Calculated properties

| crystal | symmetry | system | method | remark | result |
|---|---|---|---|---|---|
| MgZnSe2 | P-4m2 | interstitial Mn, an ordered alloy, with the pure elements as reservoirs | rev-vdW-DF2 with HSE06 band edges | a lower state may be missing; not checked against measurements | formation energy with the Fermi level at midgap 1.48 eV; favoured charge state with the Fermi energy at the middle of the band gap 2 e |
| InAl3As4 | P-43m | Sc on Al's site, an ordered alloy, with the pure elements as reservoirs | rev-vdW-DF2 with HSE06 band edges | not checked against measurements | formation energy with the Fermi level at midgap -0.32 eV; favoured charge state with the Fermi energy at the middle of the band gap 0.00 e |
| tetragonal hafnium oxide (HfO₂) | P4₂/nmc | Co substitutional on Hf (CoHf), with the pure elements as reservoirs | DFT-HSE06 | a hybrid suits this metal reservoir poorly; not checked against measurements | formation energy with the Fermi level at midgap 6.24 eV; favoured charge state with the Fermi energy at the middle of the band gap -2 e; charge-state +5 formation energy (EF at the VB maximum) 1.15 eV; charge-state -1 formation energy (EF at the VB maximum) 10.48 eV; charge-state -2 formation energy (EF at the VB maximum) 12.58 eV; charge-state -4 formation energy (EF at the VB maximum) 23.63 eV |
| monoclinic BiSbTe₃ | P2/m | Pd at an interstitial site (Pdᵢ), an ordered alloy, with the pure elements as reservoirs | r²SCAN+rVV10 with HSE06 band edges | an unsure finite-size correction; a lower state may be missing; not checked against measurements | formation energy with the Fermi level at midgap 0.22 eV; favoured charge state with the Fermi energy at the middle of the band gap 0.00 e |
| wurtzite InN | P6₃mc | Ag at an interstitial site (Agᵢ), with the pure elements as reservoirs | DFT-HSE06 | an unsure finite-size correction; a lower state may be missing; not checked against measurements | formation energy with the Fermi level at midgap 2.86 eV; favoured charge state with the Fermi energy at the middle of the band gap 1 e; charge-state +1 formation energy (EF at the VB maximum) 2.52 eV |
| Ga7AlAs8 | F-43m | Er on Ga's site, an ordered alloy, on the 24g site with 4 As neighbours at a mean 2.46 Å, with the pure elements as reservoirs | DFT-HSE06 | the guest's 4f shell is frozen; not checked against measurements | formation energy with the Fermi level at midgap -0.29 eV; favoured charge state with the Fermi energy at the middle of the band gap 0.00 e; charge-state 0 formation energy (EF at the VB maximum) -0.29 eV |
| zircon-type HfSiO₄ | - | Pt substitutional on Si (PtSi), with the pure elements as reservoirs | r²SCAN with HSE06 band edges | not checked against measurements | formation energy with the Fermi level at midgap 10.83 eV; favoured charge state with the Fermi energy at the middle of the band gap -1 e |
| tetragonal indium aluminum phosphide (InAlP₂) | P4̄m2 | Ta substitutional on In (TaIn), with the pure elements as reservoirs | r²SCAN with HSE06 band edges | not checked against measurements | formation energy with the Fermi level at midgap 1.60 eV; favoured charge state with the Fermi energy at the middle of the band gap 1 e |
| luzonite-type Ga₃AlAs₄ | - | K substitutional on Ga (KGa), an ordered alloy, with the pure elements as reservoirs | rev-vdW-DF2 with HSE06 band edges | not converged with the cell's size; not checked against measurements | formation energy with the Fermi level at midgap 2.88 eV; favoured charge state with the Fermi energy at the middle of the band gap -2 e |
| cubic Al₄Sb₃As | P4̄3m | Ar at an interstitial site (Arᵢ), an ordered alloy, with the pure elements as reservoirs | rev-vdW-DF2 with HSE06 band edges | a lower state may be missing; not checked against measurements | formation energy with the Fermi level at midgap 3.05 eV; favoured charge state with the Fermi energy at the middle of the band gap 0.00 e |
| hafnium zirconium oxide (HfZrO₄) | P2₁ | Ba substitutional on Zr (BaZr), an ordered alloy, with the pure elements as reservoirs | r²SCAN with HSE06 band edges | not converged with the cell's size; not checked against measurements | formation energy with the Fermi level at midgap 5.79 eV; favoured charge state with the Fermi energy at the middle of the band gap -2 e |
| cubic magnesium zinc selenide (MgZn₃Se₄) | P4̄3m | Ge substitutional on Zn (GeZn), an ordered alloy, with the pure elements as reservoirs | r²SCAN with HSE06 band edges | not checked against measurements | formation energy with the Fermi level at midgap 2.29 eV; favoured charge state with the Fermi energy at the middle of the band gap 1 e |